Compound; Case; Theory; Remark; Result
dried a-SiO2 with strained, exposed Si atoms and 1.4 free OH groups per nm²; "surface O atom (bonded to Si, and to Mg of the adsorbate; 0.8 Å below the adsorbate-free surface's top heavy atom) beside reacted MgCp2 (split into C5H5Mg (on O) and C5H5 (on Si)), surface concentration Γ = 0.69 nm⁻²"; HSE06 ΔSCF on r2SCAN+rVV10 geometries; "its lab check passed, but had no case like this; one small patch, and a learned potential made the glass; the surface is metastable, as it has a lower form; other products may be lower"; "O 1s core-level binding energy (CLBE, from the surface's pre-adsorption vacuum level, aligned to one measured peak) 536.16 eV; O 1s binding energy shift relative to the substrate peak -2.00 eV"
hydroxylated α-Al2O3(0001), with 15.3 bridging OH per nm²; "surface O atom (bonded to Al, and to Mo of the adsorbate; 0.6 Å above the adsorbate-free surface's top heavy atom) beside the adsorbed product of the step O-H* + MoCl5 → O-MoCl4* + HCl, coverage 0.73 per nm²"; HSE06 ΔSCF on r2SCAN+rVV10 geometries; "its lab check passed, but had no case like this; the product may have lower forms"; "O 1s core-level binding energy (CLBE, from the surface's pre-adsorption vacuum level, aligned to one measured peak) 536.02 eV; O 1s binding energy shift relative to the substrate peak 1.86 eV"
OH-terminated amorphous HfO2 (6.7 OH nm⁻²); "surface O atom (bonded to 3 Hf; 3.9 Å below the adsorbate-free surface's top heavy atom) beside reacted MoOCl4 (split into Cl3MoO (on O) and Cl (on Hf)), surface concentration Γ = 0.84 nm⁻²"; r2SCAN ΔSCF on r2SCAN+rVV10 geometries; "its lab check passed, but had no case like this; one small patch, and a learned potential made the glass; other products may be lower"; "O 1s core-level binding energy (CLBE, from the surface's pre-adsorption vacuum level, aligned to one measured peak) 534.16 eV; O 1s binding energy shift relative to the substrate peak -0.19 eV; O 1s BE shift from the substrate line (initial-state part only) -0.25 eV; ΔBE_final(O 1s) vs. substrate peak 0.06 eV"
clean amorphous InGaZnO4 surface; "surface O atom (bonded to Ga, and to C of the adsorbate; 0.4 Å above the adsorbate-free surface's top heavy atom) beside intact adsorbed CO2, surface concentration Γ = 0.86 nm⁻²"; HSE06 ΔSCF on r2SCAN+rVV10 geometries; "its lab check passed, but had no case like this; one small patch, and a learned potential made the glass; a bond of the surface opens"; "O 1s core-level binding energy (CLBE, from the surface's pre-adsorption vacuum level, aligned to one measured peak) 538.08 eV; O 1s binding energy shift relative to the substrate peak 2.04 eV"